compound & case & method & remark & binding energy of occupied level 1 counted down from the HOMO, degenerate levels counted once [eV] & binding energy of occupied level 2 counted down from the HOMO, degenerate levels counted once [eV] & binding energy of occupied level 3 counted down from the HOMO, degenerate levels counted once [eV] & binding energy of occupied level 4 counted down from the HOMO, degenerate levels counted once [eV] & binding energy of occupied level 5 counted down from the HOMO, degenerate levels counted once [eV] & binding energy of occupied level 6 counted down from the HOMO, degenerate levels counted once [eV] \\
\hline
gaseous Ni(CO)2(CNMe) & name: dicarbonyl(methyl isocyanide)nickel & G0W0@ωB97X-D3(BJ)//ωB97X-D3(BJ) & not checked against measurements & 7.3 & 7.3 & 7.5 & 7.6 & 7.8 & 13.0 \\
gaseous IrCp(CO)(NMe3) & name: carbonyl(cyclopentadienyl)(trimethylamine)iridium & G0W0@ωB97X-D3(BJ)//ωB97X-D3(BJ) & not checked against measurements & 6.0 & 7.0 & 7.7 & 8.5 & 9.2 & 9.8 \\